r2SCAN+rVV10 run on adsorbed SiF₂ on amorphous SiO₂ at an OH coverage of 4.1 groups per nm², coverage 0.69 per nm², intact (remark: this method missed its lab check; one small patch, and a learned potential made the glass; the surface is metastable, as it has a lower form; at best metastable, as a reacted form is lower in r2SCAN+rVV10) finished: adsorption energy (negative if bound) = -0.87 eV
r2SCAN + T-matrix and Boltzmann transport run on cubic BAs [F-43m], Ni-on-B substitution, charge -1, 2 unpaired electrons, no free-carrier scattering, 1e20 defects/cm³, 300 K, relaxation-time approximation (remark: this method missed its lab check on dopants that give free carriers; leaves out scattering by the defect's spin or reorientation) finished: phonon frequency (below which 50% of the heat is carried) = 5.3 THz, phonon mean free path (below which 50% of the heat is carried) = 80 nm